First-principles data

Calculations on MnZn₂AgS₄ (No. 121) with rev-vdW-DF2 yield an average DOS within approximately ±0.4 eV of the Fermi level of 0.284 states/eV per atom, a spin polarization P close to the Fermi level of 99.13 % and a largest local magnetic moment (spin contribution) of 3.599 μ_B.
With r2SCAN+SOC, we obtain for a tungsten atom occupying a palladium lattice site in PdTa (No. 129) (6.25% W) an average DOS within approximately ±0.4 eV of the Fermi level of 0.563 states/eV per atom.
Calculations on 1T-NbS₂ (No. 164) with HSE06+D3(BJ) yield an average DOS within approximately ±0.4 eV of the Fermi level of 0.462 states/eV per atom.
Calculations on an indium atom occupying a silicon lattice site in A15 Cr₃Si (1 in 8) with PBEsol yield an average DOS within approximately ±0.4 eV of the Fermi level of 0.698 states/eV per atom.